Calculated properties

Calculations on wurtzite AlN doped with 8.33% Ga on the cation sites (stress-free, one quasi-random Al44Ga4N48 cell, single domain) with DFT-r2SCAN (remark: not checked against measurements) yield a stiffness tensor element c$_{11}$ of 403 GPa, a stiffness tensor element c$_{12}$ of 137 GPa, a stiffness tensor element c$_{13}$ of 103 GPa, a stiffness tensor element c$_{33}$ of 389 GPa and a stiffness tensor element c$_{44}$ of 120 GPa. Calculations on Hf$_{0.5}$Zr$_{0.5}$O$_{2}$:Ca (Pca2₁, 3.12% cation-site substitution, 1.56% of O sites vacant for charge balance) ((001) film at -2% biaxial strain, one quasi-random Zr16Hf15CaO63 cell, single domain, axis 1 the long one and 3 along the polarization as counted from fluorite) with DFT-r2SCAN (remark: not checked against measurements) yield a stiffness tensor element c$_{11}$ of 428 GPa, a stiffness tensor element c$_{22}$ of 395 GPa, a stiffness tensor element c$_{33}$ of 418 GPa, a stiffness tensor element c$_{23}$ of 149 GPa, a stiffness tensor element c$_{13}$ of 137 GPa and a stiffness tensor element c$_{12}$ of 192 GPa. Calculations on Sr/Ti co-substituted wurtzite AlN with cation-site fractions of 4.17% Sr and 4.17% Ti (stress-free, one quasi-random Al44Sr2Ti2N48 cell, single domain) with r²SCAN+rVV10 (remark: not checked against measurements) yield a stiffness tensor element c$_{11}$ of 362 GPa, a stiffness tensor element c$_{12}$ of 140 GPa, a stiffness tensor element c$_{13}$ of 113 GPa, a stiffness tensor element c$_{33}$ of 334 GPa and a stiffness tensor element c$_{44}$ of 108 GPa. Calculations on cation-deficient wurtzite ZnO with 2.08% of cation sites vacant to compensate Sc on 4.17% of cation sites (stress-free, one quasi-random Zn45Sc2O48 cell, single domain) with DFT (LDA) (remark: not checked against measurements) yield a stiffness tensor element c$_{11}$ of 203 GPa, a stiffness tensor element c$_{12}$ of 127 GPa, a stiffness tensor element c$_{13}$ of 100 GPa, a stiffness tensor element c$_{33}$ of 134 GPa and a stiffness tensor element c$_{44}$ of 37 GPa. Calculations on wurtzite GaN doped with 16.7% Lu on the cation sites ((0001) film at +2% biaxial strain, one quasi-random Ga40Lu8N48 cell, single domain) with DFT (LDA) (remark: not checked against measurements) yield a stiffness tensor element c$_{11}$ of 281 GPa, a stiffness tensor element c$_{12}$ of 117 GPa, a stiffness tensor element c$_{13}$ of 110 GPa, a stiffness tensor element c$_{33}$ of 261 GPa and a stiffness tensor element c$_{44}$ of 86 GPa. With r²SCAN+rVV10, we obtain for Hf$_{0.5}$Zr$_{0.5}$O$_{2}$:La (Pca2₁, 6.25% cation-site substitution, 1.56% of O sites vacant for charge balance) ((111) film at +2% biaxial strain, one quasi-random Hf15Zr15La2O63 cell, single domain, axis 1 the long one and 3 along the polarization as counted from fluorite) (remark: not checked against measurements) a stiffness tensor element c$_{11}$ of 279 GPa, a stiffness tensor element c$_{22}$ of 343 GPa, a stiffness tensor element c$_{33}$ of 351 GPa, a stiffness tensor element c$_{23}$ of 110 GPa, a stiffness tensor element c$_{13}$ of 80 GPa and a stiffness tensor element c$_{12}$ of 95 GPa. Calculations on wurtzite AlN with Ca on 4.17% of the cation sites and Ge on 4.17% of the cation sites (stress-free, one quasi-random Al44Ca2Ge2N48 cell, single domain) with DFT-PBEsol (remark: not checked against measurements) yield a stiffness tensor element c$_{11}$ of 352 GPa, a stiffness tensor element c$_{12}$ of 132 GPa, a stiffness tensor element c$_{13}$ of 108 GPa, a stiffness tensor element c$_{33}$ of 331 GPa and a stiffness tensor element c$_{44}$ of 103 GPa. Calculations on ZrO$_{2}$:Sr (Pca2₁, 6.25% cation-site substitution, 3.12% of O sites vacant for charge balance) ((001) film at +2% biaxial strain, one quasi-random Zr30Sr2O62 cell, single domain, axis 1 the long one and 3 along the polarization as counted from fluorite) with DFT-PBEsol (remark: not checked against measurements) yield a stiffness tensor element c$_{11}$ of 230 GPa, a stiffness tensor element c$_{22}$ of 304 GPa, a stiffness tensor element c$_{33}$ of 302 GPa, a stiffness tensor element c$_{23}$ of 95 GPa, a stiffness tensor element c$_{13}$ of 74 GPa and a stiffness tensor element c$_{12}$ of 70 GPa. Calculations on polar orthorhombic (Pca21) HfO$_{2}$ with Al on 12.5% of the cation sites and compensating vacancies on 3.12% of the O sites, with the dopants filling adjacent cation planes in turn, normal to the polar phase's b axis (stress-free, Hf28Al4O62 cell, single domain, axis 1 the long one and 3 along the polarization as counted from fluorite) with DFT-HSE06 (remark: not checked against measurements) yield a stiffness tensor element c$_{11}$ of 325 GPa, a stiffness tensor element c$_{22}$ of 379 GPa, a stiffness tensor element c$_{33}$ of 362 GPa, a stiffness tensor element c$_{23}$ of 119 GPa, a stiffness tensor element c$_{13}$ of 89 GPa and a stiffness tensor element c$_{12}$ of 124 GPa. Calculations on wurtzite Al0.75Sc0.25N with Gd on 12.5% of the cation sites (stress-free, one quasi-random Al30Sc12Gd6N48 cell, single domain) with DFT (LDA) (remark: not checked against measurements) yield a stiffness tensor element c$_{11}$ of 269 GPa, a stiffness tensor element c$_{12}$ of 150 GPa, a stiffness tensor element c$_{13}$ of 131 GPa, a stiffness tensor element c$_{33}$ of 196 GPa and a stiffness tensor element c$_{44}$ of 90 GPa. Calculations on polar Pca2₁ HfO$_{2}$ with cation-site fractions of 12.5% Y and 12.5% Ta (stress-free, one quasi-random Hf24Y4Ta4O64 cell, single domain, axis 1 the long one and 3 along the polarization as counted from fluorite) with DFT-HSE06 (remark: not checked against measurements) yield a stiffness tensor element c$_{11}$ of 328 GPa, a stiffness tensor element c$_{22}$ of 399 GPa, a stiffness tensor element c$_{33}$ of 389 GPa, a stiffness tensor element c$_{23}$ of 127 GPa, a stiffness tensor element c$_{13}$ of 92 GPa and a stiffness tensor element c$_{12}$ of 126 GPa. Calculations on Hf$_{0.5}$Zr$_{0.5}$O$_{2}$:Sr (Pca2₁, 3.12% cation-site substitution, 1.56% of O sites vacant for charge balance) ((111) film at -3% biaxial strain, one quasi-random Zr16Hf15SrO63 cell, single domain, axis 1 the long one and 3 along the polarization as counted from fluorite) with DFT-PBEsol (remark: not checked against measurements) yield a stiffness tensor element c$_{11}$ of 411 GPa, a stiffness tensor element c$_{22}$ of 374 GPa, a stiffness tensor element c$_{33}$ of 351 GPa, a stiffness tensor element c$_{23}$ of 124 GPa, a stiffness tensor element c$_{13}$ of 139 GPa and a stiffness tensor element c$_{12}$ of 175 GPa. Calculations on wurtzite GaN with Zn on 8.33% of the cation sites and O on 8.33% of the anion sites (stress-free, one quasi-random Ga44Zn4N44O4 cell, single domain) with DFT (LDA) (remark: not checked against measurements) yield a stiffness tensor element c$_{11}$ of 348 GPa, a stiffness tensor element c$_{12}$ of 137 GPa, a stiffness tensor element c$_{13}$ of 102 GPa, a stiffness tensor element c$_{33}$ of 389 GPa and a stiffness tensor element c$_{44}$ of 89 GPa. Calculations on Li-doped wurtzite ZnO with 8.33% cation substitution and compensating O vacancies on 4.17% of O sites (stress-free, one quasi-random Zn44Li4O46 cell, single domain) with DFT (LDA) (remark: not checked against measurements) yield a stiffness tensor element c$_{11}$ of 184 GPa, a stiffness tensor element c$_{12}$ of 113 GPa, a stiffness tensor element c$_{13}$ of 102 GPa, a stiffness tensor element c$_{33}$ of 200 GPa and a stiffness tensor element c$_{44}$ of 32 GPa. Calculations on polar orthorhombic (Pca2_1) ZrO$_{2}$, La on 6.25% of cation sites, Ce on 3.12% of cation sites, compensating O vacancies on 1.56% of O sites (stress-free, one quasi-random Zr29La2CeO63 cell, single domain, axis 1 the long one and 3 along the polarization as counted from fluorite) with DFT (LDA) (remark: not checked against measurements) yield a stiffness tensor element c$_{11}$ of 358 GPa, a stiffness tensor element c$_{22}$ of 364 GPa, a stiffness tensor element c$_{33}$ of 366 GPa, a stiffness tensor element c$_{23}$ of 133 GPa, a stiffness tensor element c$_{13}$ of 132 GPa and a stiffness tensor element c$_{12}$ of 152 GPa. With DFT (LDA), we obtain for wurtzite Al0.67Sc0.33N with Mg on 12.5% of the cation sites and compensating vacancies on 4.17% of the N sites (stress-free, one quasi-random Al26Sc16Mg6N46 cell, single domain) (remark: not checked against measurements) a stiffness tensor element c$_{11}$ of 260 GPa, a stiffness tensor element c$_{12}$ of 143 GPa, a stiffness tensor element c$_{13}$ of 124 GPa, a stiffness tensor element c$_{33}$ of 128 GPa and a stiffness tensor element c$_{44}$ of 97 GPa. Calculations on polar orthorhombic (Pca21) Hf0.5Zr0.5O2 with Sr on 3.12% of the cation sites and compensating vacancies on 1.56% of the O sites (stress-free, one quasi-random Zr16Hf15SrO63 cell, single domain, axis 1 the long one and 3 along the polarization as counted from fluorite) with DFT-PBEsol (remark: not checked against measurements) yield a stiffness tensor element c$_{11}$ of 360 GPa, a stiffness tensor element c$_{22}$ of 364 GPa, a stiffness tensor element c$_{33}$ of 360 GPa, a stiffness tensor element c$_{23}$ of 122 GPa, a stiffness tensor element c$_{13}$ of 114 GPa and a stiffness tensor element c$_{12}$ of 143 GPa. With DFT-PBEsol, we obtain for Hf$_{0.5}$Zr$_{0.5}$O$_{2}$:Mg (Pca2₁, 3.12% cation-site substitution, 1.56% of O sites vacant for charge balance) ((111) film at -1% biaxial strain, one quasi-random Zr16Hf15MgO63 cell, single domain, axis 1 the long one and 3 along the polarization as counted from fluorite) (remark: not checked against measurements) a stiffness tensor element c$_{11}$ of 383 GPa, a stiffness tensor element c$_{22}$ of 383 GPa, a stiffness tensor element c$_{33}$ of 377 GPa, a stiffness tensor element c$_{23}$ of 131 GPa, a stiffness tensor element c$_{13}$ of 124 GPa and a stiffness tensor element c$_{12}$ of 155 GPa. With DFT-PBEsol, we obtain for Li/Si co-substituted wurtzite GaN with cation-site fractions of 8.33% Li and 16.7% Si (stress-free, one quasi-random Ga36Si8Li4N48 cell, single domain) (remark: not checked against measurements) a stiffness tensor element c$_{11}$ of 325 GPa, a stiffness tensor element c$_{12}$ of 117 GPa, a stiffness tensor element c$_{13}$ of 87 GPa, a stiffness tensor element c$_{33}$ of 362 GPa and a stiffness tensor element c$_{44}$ of 90 GPa. Calculations on Gd,F-codoped polar orthorhombic Hf$_{0.5}$Zr$_{0.5}$O$_{2}$ (Pca2₁) with Gd on 6.25% of cation sites and F on 3.12% of anion sites (stress-free, one quasi-random Hf15Zr15Gd2O62F2 cell, single domain, axis 1 the long one and 3 along the polarization as counted from fluorite) with DFT (LDA) (remark: not checked against measurements) yield a stiffness tensor element c$_{11}$ of 398 GPa, a stiffness tensor element c$_{22}$ of 393 GPa, a stiffness tensor element c$_{33}$ of 377 GPa, a stiffness tensor element c$_{23}$ of 136 GPa, a stiffness tensor element c$_{13}$ of 130 GPa and a stiffness tensor element c$_{12}$ of 165 GPa. Calculations on polar orthorhombic (Pca21) HfO2 with La on 12.5% of the cation sites, Ti on 6.25% of the cation sites and compensating vacancies on 3.12% of the O sites (stress-free, one quasi-random Hf26La4Ti2O62 cell, single domain, axis 1 the long one and 3 along the polarization as counted from fluorite) with DFT-HSE06 (remark: not checked against measurements; the polar phase is strongly distorted) yield a stiffness tensor element c$_{11}$ of 232 GPa, a stiffness tensor element c$_{22}$ of 349 GPa, a stiffness tensor element c$_{33}$ of 332 GPa, a stiffness tensor element c$_{23}$ of 126 GPa, a stiffness tensor element c$_{13}$ of 64 GPa and a stiffness tensor element c$_{12}$ of 109 GPa. Calculations on the polar Pca2₁ phase of ZrO$_{2}$ with 6.25 cat.% Ti ((001) film at +2% biaxial strain, one quasi-random Zr30Ti2O64 cell, single domain, axis 1 the long one and 3 along the polarization as counted from fluorite) with DFT-r2SCAN (remark: not checked against measurements) yield a stiffness tensor element c$_{11}$ of 165 GPa, a stiffness tensor element c$_{22}$ of 344 GPa, a stiffness tensor element c$_{33}$ of 345 GPa, a stiffness tensor element c$_{23}$ of 109 GPa, a stiffness tensor element c$_{13}$ of 46 GPa and a stiffness tensor element c$_{12}$ of 41 GPa. Calculations on polar orthorhombic (Pca2_1) Hf$_{0.5}$Zr$_{0.5}$O$_{2}$, Al on 12.5% of cation sites, Ce on 6.25% of cation sites, compensating O vacancies on 3.12% of O sites (stress-free, one quasi-random Hf13Zr13Al4Ce2O62 cell, single domain, axis 1 the long one and 3 along the polarization as counted from fluorite) with r²SCAN+rVV10 (remark: not checked against measurements) yield a stiffness tensor element c$_{11}$ of 315 GPa, a stiffness tensor element c$_{22}$ of 341 GPa, a stiffness tensor element c$_{33}$ of 351 GPa, a stiffness tensor element c$_{23}$ of 111 GPa, a stiffness tensor element c$_{13}$ of 97 GPa and a stiffness tensor element c$_{12}$ of 123 GPa. Calculations on polar o-phase (Pca21) HfO$_{2}$ containing uncompensated O vacancies at a site concentration of 1.56% ((001) film at +2% biaxial strain, Hf32O63 cell, single domain, axis 1 the long one and 3 along the polarization as counted from fluorite) with DFT-r2SCAN (remark: not checked against measurements) yield a stiffness tensor element c$_{11}$ of 245 GPa, a stiffness tensor element c$_{22}$ of 379 GPa, a stiffness tensor element c$_{33}$ of 358 GPa, a stiffness tensor element c$_{23}$ of 108 GPa, a stiffness tensor element c$_{13}$ of 63 GPa and a stiffness tensor element c$_{12}$ of 74 GPa.